Computed values

We ran PET-OMat-S (machine-learned potential) on tungsten on the hafnium site in hafnium zirconium nitride HfZr2N3 (space group I4/mmm, No. 139) (site fraction 1/5) and found that its substitution energy is 3.77 eV.
We ran PBEsol on a neutral As-on-Ga antisite in Ga2AlAs3 (space group Cm) (under -1% of biaxial strain in the (001) plane, 30-atom cell, from the pure elements) (remark: doubtful) and found that its formation energy is 2.06 eV.
We ran LDA on the (010) surface of tantalum niobium carbide Ta2NbC3 (space group Immm, No. 71) (t_film = 9.0 Å) and found that its density of states within about 0.2 eV of the Fermi level is 0.352 states/eV per atom.
When tantalum on the hafnium site (next to 4 Al, 6 Hf and 2 Zr) in Hf2ZrAl intermetallic (space group Pmm2, No. 25) (site fraction 1/16) is calculated with PET-MAD-S 1.6 (machine-learned potential), the substitution energy is 0.43 eV.
We ran PBE on zinc blende Si0.5Ge0.5 and found that its theoretical band gap is 0.64 eV. When Si0.5Ge0.5 (alloy, amorphous) is measured, the optical gap is 1.45 eV (film, hydrogenated a-Si,Ge:H, about 50 at.% Ge, glow discharge, Tauc plot).
When ordered MgSe0.25Te0.75 (11-20) (space group P3m1, No. 156) (t_film = 6.8 Å) is calculated with MACE-MPA-0+D3(BJ) (machine-learned potential), the surface energy is 0.47 J/m².
When a neutral N vacancy (site 2 of 6) in ScIn3Al2N6 (space group P3m1) (36-atom cell, from the pure elements) is calculated with PBE (remark: doubtful: it includes the strain energy of another functional's geometry), the formation energy is 1.76 eV.
We ran vdW-DF on the manganese oxide MnO (space group R-3m, No. 166) and found that its largest spin moment on one atom is 4.296 μB. As measured, it has an ordered moment of 4.45 μB (AF rB1 (rhombohedrally distorted B1), for Mn).